Computed values

formula; space group; system; functional; result
Ga5Al2P3Sb4; R3m; -1.5% biaxial strain in the (0001) plane; DFT (r2SCAN); "strain energy 5.265 meV atom⁻¹; mean in-plane stress (negative in compression) -2.293 GPa"
rhombohedral LaFeO3; R-3c; -3% uniaxial strain along [0001]; PET-OMat-S (machine-learned potential); "strain energy 7.712 meV atom⁻¹; uniaxial stress (tension positive) -6.771 GPa"
ε-Mn4N; -; +0.5% uniaxial strain along [001]; PET-OMat-S (machine-learned potential); "strain energy 0.229 meV atom⁻¹; uniaxial stress (tension positive) 1.563 GPa"
Cd4SSeTe2; No. 160; -1% biaxial strain in the (0001) plane; DFT (r2SCAN); "strain energy 1.540 meV atom⁻¹; mean in-plane stress (negative in compression) -0.802 GPa"
4H-ZnS; P63mc; -1% uniaxial strain along [0001]; DFT-PBEsol; "strain energy 0.934 meV atom⁻¹; uniaxial stress (tension positive) -1.240 GPa"
OsSi4P4; No. 1; +3% uniaxial strain along [010]; PET-OMat-S+D3(BJ) (machine-learned potential); "strain energy 9.461 meV atom⁻¹; uniaxial stress (tension positive) 6.100 GPa"
CaZrPbO5; No. 2; +1.2% uniaxial strain along [100]; PET-OMAD-S (machine-learned potential); "strain energy 0.861 meV atom⁻¹; uniaxial stress (tension positive) 1.616 GPa"
BeAg2TiS4; No. 121; -2% uniaxial strain along [100]; r2SCAN+rVV10; "strain energy 0.875 meV atom⁻¹; uniaxial stress (tension positive) -0.681 GPa"
CSi3; P-6m2; +1.5% biaxial strain in the (0001) plane; PET-OMat-S (machine-learned potential); "strain energy 2.022 meV atom⁻¹; mean in-plane stress (negative in compression) 1.786 GPa"
27R-SiC; R3m; +3% uniaxial strain along [1-100]; DFT-PBEsol; "strain energy 13.12 meV atom⁻¹; uniaxial stress (tension positive) 13.46 GPa"
In5As3SO2; No. 25; +1.6% uniaxial strain along [100]; DFT (r2SCAN); "strain energy 1.613 meV atom⁻¹; uniaxial stress (tension positive) 1.221 GPa"
Rb2Ga2SiGe; No. 187; +3% biaxial strain in the (0001) plane, other dimensions held; DFT (r2SCAN); "strain energy 19.52 meV atom⁻¹; mean in-plane stress (negative in compression) 3.261 GPa"
SrLaAsS; No. 160; +1.8% shear strain between [11-20] and [0001]; MACE-MPA-0 (machine-learned potential); "strain energy 1.201 meV atom⁻¹; stress in shear 0.737 GPa"
spinel CdIn2O4; Fd-3m; +1% uniaxial strain along [001]; r2SCAN+D4; "strain energy 0.368 meV atom⁻¹; uniaxial stress (tension positive) 0.868 GPa"
Ba4PoTe3; No. 221; +2.4% biaxial strain in the (001) plane; PET-MAD-S 1.6 (machine-learned potential); "strain energy 11.36 meV atom⁻¹; mean in-plane stress (negative in compression) 1.605 GPa"
TiWCoCu; No. 47; -1% uniaxial strain along [001]; MACE-MPA-0 (machine-learned potential); "strain energy 0.381 meV atom⁻¹; uniaxial stress (tension positive) -0.904 GPa"
wurtzite BN; -; -2.4% uniaxial strain along [1-100]; DFT-PBEsol; "strain energy 10.26 meV atom⁻¹; uniaxial stress (tension positive) -23.39 GPa"
In5As4Sb; No. 160; +0.75% uniaxial strain along [11-20]; DFT (r2SCAN); "strain energy 0.277 meV atom⁻¹; uniaxial stress (tension positive) 0.469 GPa"
Sc4In3N7; No. 160; -4.5% uniaxial strain along [0001]; DFT-PBEsol; "strain energy 25.21 meV atom⁻¹; uniaxial stress (tension positive) -14.94 GPa"
t-ZrO2; -; +4.5% shear strain between [100] and [001]; DFT (r2SCAN); "strain energy 2.070 meV atom⁻¹; stress in shear 1.253 GPa"
ferroelectric LiTaO3; No. 161; -3% uniaxial strain along [0001]; DFT (r2SCAN); "strain energy 7.072 meV atom⁻¹; uniaxial stress (tension positive) -7.097 GPa"
chalcopyrite CuGaSe2; -; -0.8% uniaxial strain along [100]; DFT-PBEsol; "strain energy 0.228 meV atom⁻¹; uniaxial stress (tension positive) -0.421 GPa"
powellite (CaMoO4); -; +1% biaxial strain in the (110) plane, other dimensions held; vdW-DF-C09; "strain energy 1.570 meV atom⁻¹; mean in-plane stress (negative in compression) 1.936 GPa"
O1-NiO2; -; +1.5% uniaxial strain along [1-100], other dimensions held; PET-MAD-S 1.6+D3(BJ) (machine-learned potential); "strain energy 2.455 meV atom⁻¹; uniaxial stress (tension positive) 5.162 GPa"